Simulation summary

Task: estimate the RPBE//r²SCAN+rVV10 result for the reaction 1/2 Cl2(g) → Cl(surface) on Ge(111):Cl with one Cl on every top-layer Ge atom, plus 1.6 adsorbed Cl per nm² (1.25 nm² surface cell) (remark: r2SCAN+rVV10 missed its lab check on metals; a rebuilt layer, which a real surface needn't reach).
Answer: integral reaction energy at this coverage, averaged from zero coverage -0.16 eV

Q: What does DFT (r2SCAN) give for an O atom (bonded to 2 In and 2 Zn; 2.48 Å from the defect) at an O vacancy holding one H (charge -1; as H on metal; the missing O was bonded to 2 In and 1 Zn; nearest metals In at 1.8 Å, In at 1.9 Å, Zn at 2.2 Å, Ga at 2.8 Å and Ga at 3.0 Å) in glassy InGaZnO4 (remark: not checked against measurements; a learned potential made the glass; the structure isn't a minimum in HSE06; it may ionize in a larger cell; metals trap two of the electrons, and in HSE06 such forms are almost never as stable as charge +1; without the cell's charged background, about 0.2 eV higher per unit of positive charge; with the core hole its sign may differ)?
A: The O 1s binding energy shift in the initial-state approximation, relative to the O mean in the pristine film is -0.17 eV and the O 1s BE shift (initial state only, same atom, defective minus pristine) is 0.13 eV.

Task: estimate the r²SCAN ΔSCF on r²SCAN+rVV10 geometries result for a C atom (bonded to 3 H and S) of intact adsorbed MeSO3H on hydroxylated monoclinic ZrO2(-111) surface (4.5 bridging OH/nm²) (adsorbed at a surface density of 0.75 × 10¹⁴ per cm²) (remark: its lab check passed, but had no case like this; at best metastable, as a reacted form is lower; a bond of the surface opens).
Answer: C 1s binding energy (referenced to the vacuum level of the adsorbate-free surface, calibrated to one measured line) 290.47 eV

Q: What does r²SCAN+rVV10 give for polar Pca2₁ HfO2 containing Sr on 6.25% of cation sites together with compensating O-site vacancies on 3.12% of O sites (uniform switching with polar-spacer interchange, (001) film, ε_biax = 0%, one quasirandom Hf30Sr2O62 cell)?
A: The V/N_cation at the transition state is 33.77 Å³ and the computed bandgap energy (at the transition state) is 4.48 eV.

Q: What does HSE06 ΔSCF give for an added Cl atom (bonded to 2 Si at 2.13 to 2.19 Å with an angle of 102°; 1.9 Å into the amorphous SiO2 from the interface) at an N vacancy with added Cl (charge 0; 1.9 Å into the amorphous SiO2 from the interface) in a stack of Si3N4 with an overlayer of SiO2 (remark: atoms' shifts narrowly missed their lab check; one small model of the interface; atoms move off their sites)?
A: The XPS binding energy of Cl 2p3/2 from the valence-band edge of amorphous Si3N4, with single-line calibration to experiment is 200.07 eV.

Q: What does hybrid DFT (HSE06) give for a Si vacancy near the interface of SiO2 on 4H-SiC(11-20) (3.8 Å into the 4H-SiC from interface 1, at a site bonded to 4 C) (remark: one site in one model; this method missed its lab check)?
A: The effective correlation energy U_eff at charge state -2 is 0.48 eV and the effective correlation energy U_eff at charge state -3 is 0.53 eV.

Q: What does r²SCAN+rVV10 give for a surface In atom (bonded to 4 O, and to 2 F of the adsorbate; 1.0 Å below the adsorbate-free surface's top heavy atom) beside reacted WF6 (split into F5W (on In and O) and F (on In)) on uncovered (111) face of In2O3 in its bixbyite form (adsorbed at a surface density of 0.56 × 10¹⁴ per cm²) (remark: other products may be lower)?
A: The smallest bond length d(In–O) is 2.11 angstrom, the maximum bond distance r_max(In–O) is 2.13 angstrom, the shortest In(surface)–F(adsorbate) bond length is 2.26 angstrom and the maximum In–F bond distance to the adsorbate is 2.31 angstrom.

Task: estimate the RPBE ΔSCF on r²SCAN+rVV10 geometries result for a surface Mo atom (bonded to 10 Mo, and to C of the adsorbate; level with the adsorbate-free surface's top heavy atom; one of 3 alike) beside reacted ZnMe2 (split into CH3Zn (on Mo) and CH3 (on Mo)) on bare Mo(110) (coverage 0.89 per nm²) (remark: its lab check passed, but had no case like this; other products may be lower).
Answer: Mo 3d5/2 binding energy (referenced to the Fermi level, calibrated to one measured line) 227.74 eV and Mo 3d5/2 relative binding energy (substrate line set to zero) -0.16 eV

Task: estimate the rev-vdW-DF2 result for O3 adsorbate on Ir(111) with a preadsorbed Me-amd density of 2.5 nm⁻² (1.61 nm² cell, Me-amd: N,N'-dimethylacetamidinate) (remark: this method missed its lab check on clean surfaces; includes a transfer of charge that depends on the cell, and is probably overstated; an adsorbed state may be short-lived; only a state on top of the layer, and a chemisorbed one may have been missed; it may split as it lands).
Answer: energy of adsorption (negative = exothermic) -1.20 eV

Task: estimate the RPBE on rescaled r²SCAN geometries result for a freestanding (0001) thin film (t = 0.22 nm) of TaSi2 (No. 180) (1-atomic-layer slab, [11-20] transport direction, 300 K) (remark: not checked against measurements; the relaxation wasn't fully converged).
Answer: ballistic conductance per unit width 5.54 G₀/nm, area-specific ballistic conductance G_bal/A 1.95 ×10¹⁵ S/m², (G_bal/A)/(G_bal/A)_bulk 5.27, conductivity ratio σ/σ_bulk assuming equal, constant relaxation times 8.93 and ratio of majority-spin to total ballistic conductance 51 %

Task: estimate the ωB97X-D3(BJ) result for gaseous WO2(CH3O)2.
Answer: dipole moment 3.42 D

Task: estimate the r²SCAN+rVV10 result for non-polar orthorhombic (Pbcn) HfO2 with Ca on 6.25% of the cation sites and Ta on 12.5% of the cation sites (stress-free, one quasi-random Hf26Ta4Ca2O64 cell).
Answer: effective coordination number of tantalum 5.7, average bond length of Ta 1.986 angstrom, effective coordination number of hafnium 5.7, average bond length of Hf 2.078 angstrom, effective coordination number of calcium 5.9 and average bond length of Ca 2.280 angstrom

Q: What does rev-vdW-DF2 give for SiH3Cl* → SiH3* + Cl* on the Si-terminated NbSi2(10-12) surface with 7.8 CH3O/nm² preadsorbed (surface cell area 1.53 nm²) (remark: this method missed its lab check on clean surfaces' barriers; the surface itself rearranges; an adsorbed state may be short-lived; it may split as it lands; the saddle has no imaginary mode on a rigid slab; the layer rearranges into a higher form than its reference, and a lower one may exist; the barrier may be too low, as DFT didn't follow the whole path)?
A: The activation energy from the adsorbed reactant is 1.80 eV.

Task: estimate the hybrid DFT (HSE06) result for a vanadium substitutional on aluminum in wurtzite AlN (charge -1, spin 3/2, about C1 symmetry, nucleus: N with 3 Al at 1.83 to 1.85 Å and 1 V at 2.07 Å, 2.07 Å from the atom with the most spin).
Answer: ¹⁴N A-tensor eigenvalue of smallest magnitude -0.90 MHz, ¹⁴N A-tensor eigenvalue of intermediate magnitude -1.79 MHz, largest-magnitude principal value of the ¹⁴N hyperfine tensor -2.95 MHz and core polarisation term of the ¹⁴N isotropic HFCC -0.34 MHz

Q: What does RPBE on PBEsol geometries give for Ga substituting for W at a ⟨100⟩ edge dislocation in W (No. 229) (b = ⟨100⟩, line direction ⟨011⟩, slip plane (011), defect spacing of 8.9 Å along the line) (remark: the same calculation in r2SCAN missed its lab check)?
A: The dislocation binding energy E_b (E_b > 0 means attraction) is 1.60 eV.

Q: What does r²SCAN+rVV10 give for a shorted capacitor of tetragonal (P4mm) PbTiO3 (001) on SrO-ended SrRuO3(001) and under Pd(001) (17 cation planes thick, ending in TiO2, cubic perovskite SrRuO3 and fcc Pd strained to fit the film, abrupt single-domain model, polarized away from the top interface) (remark: the same calculation in HSE06 missed its lab check; carriers spilled into the film in r2SCAN+rVV10, so barriers and fields reflect a pinned band edge, not the interface)?
A: The electron Schottky barrier height with polarization pointing away from the interface is 0.96 eV, the conduction-band offset from the electrode Fermi level (P toward the interface) is -0.36 eV, the Φ_p (P pointing away from the interface) is 1.02 eV and the Schottky barrier for holes Φ_Bp (P toward the contact) is 2.34 eV.

Task: estimate the LAK ΔSCF on r²SCAN geometries result for an In atom (neighbours O at 2.10, 2.11, 2.16, 2.25 and 2.31 Å; H at 2.02 Å; nearest metal In at 3.23 Å; 2.02 Å from the defect) at an O vacancy holding one H (charge +1; as H on metal; the missing O was bonded to 4 In; nearest metals In at 2.1 Å, In at 2.2 Å, In at 2.2 Å, In at 2.4 Å and In at 3.8 Å) in amorphous indium-zinc oxide (5:1 In:Zn) (remark: not checked against measurements; a learned potential made the glass; includes a lasting rearrangement of the glass; without the cell's charged background, about 0.2 eV higher per unit of positive charge).
Answer: In 3d XPS binding energy shift vs. the mean over In atoms in the defect-free film -0.01 eV

Q: What does ωB97M-V//r²SCAN+rVV10 give for the reaction Ga(NH2)2* + F* + NH3(g) → Ga(NH2)3* + HF(g) at a top Ga atom (originally bonded to 3 F and 2 O) on fluorinated β-Ga2O3 (010) surface with an F coverage of 11.6 nm⁻² (1.37 nm² surface cell) (remark: not checked against measurements; a state may be metastable; the surface is metastable, as it has a lower form)?
A: The ligand uptake energy (negative = exothermic) is 0.51 eV.

Q: What does PBE0-D3(BJ)//ωB97X-D3(BJ) give for the homogeneous gas reaction in which NbH3Cl2 and SiH4 swap ligands to yield NbH4Cl and SiH3Cl (remark: not checked against measurements)?
A: The ΔH_rxn at 298 K is 125.6 kJ mol⁻¹.

Task: estimate the RPBE result for W diffusing along the Ir(111)/TiN(111) CSL interface (Ti termination) (16:13 surface unit cells, twist angle 13.9°, in-plane strain in TiN of 0.8% and 0.8%) (remark: the same calculation in r2SCAN missed its lab check; an idealized interface; metastable, as the host can rebuild around the defect).
Answer: E_seg relative to the most stable bulk Ir site (negative = bound) 0.21 eV

Task: estimate the r²SCAN on HSE06 geometries result for a manganese substitutional on silicon in zinc-blende SiGe (an ordered alloy, charge 0, spin 3/2, about C3v symmetry, nucleus: Ge with 3 Si at 2.37 to 2.40 Å and 1 Mn at 2.51 Å, 2.51 Å from the atom with the most spin, mean of 3 alike) (remark: may be spin-contaminated; sensitive to the k-mesh).
Answer: spin density integrated over the atom's Voronoi cell -0.161 electrons

Task: estimate the ωB97M-V/SMD//B3LYP-D4 result for the Si–C cleavage reaction Si(OSiH3)(OH)2–CH3 + F⁻ + NH4⁺ in water (cluster model of low-k OSG) (associative mechanism, 3 additional explicit waters, preformed etchant complex at 1 mol/L) (remark: this method missed its lab check).
Answer: ΔE_elec of the reactant complex vs. separated reactants -53.4 kJ mol⁻¹, electronic energy of the first transition state (Si-F bond formation) relative to the separated reactants -16.3 kJ mol⁻¹, electronic energy of the adduct intermediate relative to the separated reactants -35.9 kJ mol⁻¹, E_elec(TS2, Si–C breaking and H transfer) − E_elec(separated reactants) 105.7 kJ mol⁻¹ and relative electronic energy of the product complex (separated reactants set to zero) -125.1 kJ mol⁻¹

Task: estimate the r²SCAN on HSE06 geometries result for an interstitial tantalum atom in alpha-Al2O3 (No. 167) (charge 0, spin 1/2, about C1 symmetry, nucleus: O with 3 Al at 1.83 to 1.93 Å and 1 Ta at 2.16 Å, 2.16 Å from the atom with the most spin).
Answer: ¹⁷O nuclear quadrupole coupling e²Qq/h -1.76 MHz and spin density integrated over the atom's Voronoi cell 0.051 electrons

Q: What does RPBE//r²SCAN+rVV10 give for the reaction N-SiH2Me* + NH3 → N-SiHMe(NH2)* + H2 (co-reactant's ligand exchange; following N-H* + SiH3Me → N-SiH2Me* + H2; the grafted Si is bonded to one NH of the surface) on β-Si3N4(0001) surface with 6.0 NH2/nm² and 6.0 NH/nm² (1.50 nm² supercell) (remark: r2SCAN+rVV10 missed its lab check on barriers)?
A: The barrier height ΔE‡ referenced to the adsorbed reactant state is 1.65 eV, the energy of the transition state with respect to the infinitely separated reactants is 1.75 eV, the reverse activation energy relative to the adsorbed products is 1.91 eV and the overall energy barrier including desorption (largest rise from any state to a subsequent one) is 1.75 eV.